* bare (111) face of copper, H2O adsorbed on a full inhibitor layer of 3-hexyne (bound by hexyne → C6H9* + ½ H2; 2.7 per nm²), lateral cell area: 1.48 nm²: transition-state theory on r2SCAN+rVV10 (remark: this method missed its lab check on layers' densities and losses) Arrhenius activation energy for molecular desorption (250 °C) 0.30 eV, log10(A$_{des}$ / s⁻¹) for molecular desorption at 250 °C 14.5, common logarithm of k$_{des}$ in s⁻¹ for the molecularly adsorbed species leaving intact at 150 °C 10.9, common logarithm of k$_{des}$ in s⁻¹ for the molecularly adsorbed species leaving intact at 250 °C 11.6, common logarithm of k$_{des}$ in s⁻¹ for the molecularly adsorbed species leaving intact at 350 °C 12.1, common logarithm of k$_{des}$ in s⁻¹ for the molecularly adsorbed species leaving intact at 450 °C 12.4
* a-SiO$_{2}$ slab with 4.1 surface OH per nm², (cyclopentadienyl)tris(dimethylamido)hafnium adsorbed on a full inhibitor layer of bis(dimethylamino)dimethylsilane (bound by SiMe2(NMe2)2 + H* → SiC4H12N* + C2H7N; 2.1 per nm²), less one molecule per cell,, lateral cell area: 1.45 nm²: transition-state theory on r2SCAN+rVV10 (remark: not checked against measurements; one patch of a glass that a learned potential made; the reference layer relaxed to a lower form; the slab has a lower form; with estimated vibrations) Arrhenius activation energy for molecular desorption (250 °C) 0.76 eV, log10(A$_{des}$ / s⁻¹) for molecular desorption at 250 °C 19.1, common logarithm of k$_{des}$ in s⁻¹ for the molecularly adsorbed species leaving intact at 150 °C 10.0, common logarithm of k$_{des}$ in s⁻¹ for the molecularly adsorbed species leaving intact at 250 °C 11.8, common logarithm of k$_{des}$ in s⁻¹ for the molecularly adsorbed species leaving intact at 350 °C 12.9
* clean (100)-oriented TiN surface, N,N-dimethylaniline adsorbed, lateral cell area: 1.16 nm²: transition-state theory on rev-vdW-DF2//r2SCAN+rVV10 (remark: not checked against measurements) Arrhenius activation energy for molecular desorption (250 °C) 1.10 eV, common logarithm of k$_{des}$ in s⁻¹ for the molecularly adsorbed species leaving intact at 150 °C 5.4, common logarithm of k$_{des}$ in s⁻¹ for the molecularly adsorbed species leaving intact at 250 °C 7.9, common logarithm of k$_{des}$ in s⁻¹ for the molecularly adsorbed species leaving intact at 350 °C 9.6, common logarithm of k$_{des}$ in s⁻¹ for the molecularly adsorbed species leaving intact at 450 °C 10.8
* a-HfO$_{2}$ slab with 6.7 surface OH per nm², (benzene)(1,3-cyclohexadiene)ruthenium adsorbed, lateral cell area: 1.19 nm²: transition-state theory on ωB97M-V//r2SCAN+rVV10 (remark: not checked against measurements; one patch of a glass that a learned potential made) Arrhenius activation energy for molecular desorption (250 °C) 1.28 eV, common logarithm of k$_{des}$ in s⁻¹ for the molecularly adsorbed species leaving intact at 150 °C 2.4, common logarithm of k$_{des}$ in s⁻¹ for the molecularly adsorbed species leaving intact at 250 °C 5.3, common logarithm of k$_{des}$ in s⁻¹ for the molecularly adsorbed species leaving intact at 350 °C 7.3, common logarithm of k$_{des}$ in s⁻¹ for the molecularly adsorbed species leaving intact at 450 °C 8.7
* amorphous Si$_{3}$N$_{4}$ with 4.3 NH$_{2}$ and 4.3 NH per 100 Å² of surface, Mo(CO)6 adsorbed on a full inhibitor layer of butylamine (bound by BuNH2 → C4H11N*; 1.7 per nm²), less one molecule per cell,, lateral cell area: 1.16 nm²: transition-state theory on r2SCAN+rVV10 (remark: not checked against measurements; one patch of a glass that a learned potential made; the slab has a lower form; with estimated vibrations) Arrhenius activation energy for molecular desorption (250 °C) 0.48 eV, log10(A$_{des}$ / s⁻¹) for molecular desorption at 250 °C 16.4, common logarithm of k$_{des}$ in s⁻¹ for the molecularly adsorbed species leaving intact at 150 °C 10.7, common logarithm of k$_{des}$ in s⁻¹ for the molecularly adsorbed species leaving intact at 250 °C 11.8, common logarithm of k$_{des}$ in s⁻¹ for the molecularly adsorbed species leaving intact at 350 °C 12.5
* bare (110) face of tungsten, methanesulfonic acid adsorbed, lateral cell area: 1.13 nm²: transition-state theory on r2SCAN+rVV10 (remark: a lower, reacted state exists) Arrhenius activation energy for molecular desorption (250 °C) 1.18 eV, log10(A$_{des}$ / s⁻¹) for molecular desorption at 250 °C 17.2, common logarithm of k$_{des}$ in s⁻¹ for the molecularly adsorbed species leaving intact at 150 °C 3.2, common logarithm of k$_{des}$ in s⁻¹ for the molecularly adsorbed species leaving intact at 250 °C 5.9, common logarithm of k$_{des}$ in s⁻¹ for the molecularly adsorbed species leaving intact at 350 °C 7.7, common logarithm of k$_{des}$ in s⁻¹ for the molecularly adsorbed species leaving intact at 450 °C 9.0
* hydroxylated m-ZrO$_{2}$(-111) slab carrying 4.5 bridging OH per nm², tetrakis(dimethylamido)hafnium adsorbed on a full inhibitor layer of bis(dimethylamino)dimethylsilane (bound by SiMe2(NMe2)2 + H* → SiC4H12N* + C2H7N; 2.3 per nm²), less one molecule per cell,, lateral cell area: 1.33 nm²: transition-state theory on HSE06-D3(BJ)//r2SCAN+rVV10 (remark: not checked against measurements; with estimated vibrations) Arrhenius activation energy for molecular desorption (250 °C) 2.01 eV, common logarithm of k$_{des}$ in s⁻¹ for the molecularly adsorbed species leaving intact at 150 °C 1.2, common logarithm of k$_{des}$ in s⁻¹ for the molecularly adsorbed species leaving intact at 250 °C 5.8, common logarithm of k$_{des}$ in s⁻¹ for the molecularly adsorbed species leaving intact at 350 °C 8.9
* a-Al$_{2}$O$_{3}$ slab with 7.2 surface OH per nm², PCl3 adsorbed, lateral cell area: 1.11 nm²: transition-state theory on optB88-vdW//r2SCAN+rVV10 (remark: not checked against measurements; includes a surface proton's move; one patch of a glass that a learned potential made; the slab has a lower form) Arrhenius activation energy for molecular desorption (250 °C) 0.71 eV, common logarithm of k$_{des}$ in s⁻¹ for the molecularly adsorbed species leaving intact at 150 °C 8.4, common logarithm of k$_{des}$ in s⁻¹ for the molecularly adsorbed species leaving intact at 250 °C 10.1, common logarithm of k$_{des}$ in s⁻¹ for the molecularly adsorbed species leaving intact at 350 °C 11.2, common logarithm of k$_{des}$ in s⁻¹ for the molecularly adsorbed species leaving intact at 450 °C 11.9
* bare (0001) face of ruthenium, (1,3-cyclohexadiene)(p-cymene)ruthenium adsorbed on a full inhibitor layer of aniline (bound by aniline → C6H6N* + ½ H2; 1.9 per nm²), lateral cell area: 1.57 nm²: transition-state theory on optB88-vdW//r2SCAN+rVV10 (remark: not checked against measurements; with estimated vibrations) Arrhenius activation energy for molecular desorption (250 °C) 1.19 eV, common logarithm of k$_{des}$ in s⁻¹ for the molecularly adsorbed species leaving intact at 150 °C 4.7, common logarithm of k$_{des}$ in s⁻¹ for the molecularly adsorbed species leaving intact at 250 °C 7.4, common logarithm of k$_{des}$ in s⁻¹ for the molecularly adsorbed species leaving intact at 350 °C 9.3
* bare Mo(110), MoO2Cl2 adsorbed on a full inhibitor layer of hexanethiol (bound by HexSH → C6H13* + S* + ½ H2; 2.6 per nm²), 1.54 nm² cell: transition-state theory on r2SCAN+rVV10 (remark: not checked against measurements; the inhibitors move aside, over an unknown barrier; with estimated vibrations) Arrhenius activation energy for molecular desorption (400 °C) 2.40 eV, log10(A$_{des}$ / s⁻¹) for molecular desorption at 400 °C 18.2, common logarithm of k$_{des}$ in s⁻¹ for the molecularly adsorbed species leaving intact at 250 °C -5.0, common logarithm of k$_{des}$ in s⁻¹ for the molecularly adsorbed species leaving intact at 400 °C 0.2, common logarithm of k$_{des}$ in s⁻¹ for the molecularly adsorbed species leaving intact at 550 °C 3.5
* a-TiO$_{2}$ slab with 4.1 surface OH per nm², H2O adsorbed on a full inhibitor layer of acetylacetone (enol) (bound by Hacac + OH* → C5H7O2* + H2O; 2.0 per nm²), lateral cell area: 1.46 nm²: transition-state theory on rev-vdW-DF2//r2SCAN+rVV10 (remark: r2SCAN+rVV10 missed its lab check on layers' densities and losses; one patch of a glass that a learned potential made) Arrhenius activation energy for molecular desorption (250 °C) 0.55 eV, common logarithm of k$_{des}$ in s⁻¹ for the molecularly adsorbed species leaving intact at 150 °C 9.3, common logarithm of k$_{des}$ in s⁻¹ for the molecularly adsorbed species leaving intact at 250 °C 10.6, common logarithm of k$_{des}$ in s⁻¹ for the molecularly adsorbed species leaving intact at 350 °C 11.4, common logarithm of k$_{des}$ in s⁻¹ for the molecularly adsorbed species leaving intact at 450 °C 12.0
* bare (111) face of platinum, tricarbonyl(2,3-dimethylbutadiene)ruthenium adsorbed, lateral cell area: 1.07 nm²: transition-state theory on optB88-vdW//r2SCAN+rVV10 (remark: not checked against measurements; its electronic state is in doubt; the adsorbed molecule has a nearly broken bond) Arrhenius activation energy for molecular desorption (250 °C) 2.38 eV, common logarithm of k$_{des}$ in s⁻¹ for the molecularly adsorbed species leaving intact at 150 °C -8.3, common logarithm of k$_{des}$ in s⁻¹ for the molecularly adsorbed species leaving intact at 250 °C -2.9, common logarithm of k$_{des}$ in s⁻¹ for the molecularly adsorbed species leaving intact at 350 °C 0.8, common logarithm of k$_{des}$ in s⁻¹ for the molecularly adsorbed species leaving intact at 450 °C 3.4
* Si0.5Ge0.5(100)-(2×1), with one H on each dimer atom, SiH4 adsorbed, 1.22 nm² cell: transition-state theory on rev-vdW-DF2//r2SCAN+rVV10 (remark: not checked against measurements; one random arrangement of the alloy) Arrhenius activation energy for molecular desorption (250 °C) 0.09 eV, common logarithm of k$_{des}$ in s⁻¹ for the molecularly adsorbed species leaving intact at 150 °C 12.6, common logarithm of k$_{des}$ in s⁻¹ for the molecularly adsorbed species leaving intact at 250 °C 12.9, common logarithm of k$_{des}$ in s⁻¹ for the molecularly adsorbed species leaving intact at 350 °C 13.0, common logarithm of k$_{des}$ in s⁻¹ for the molecularly adsorbed species leaving intact at 450 °C 13.1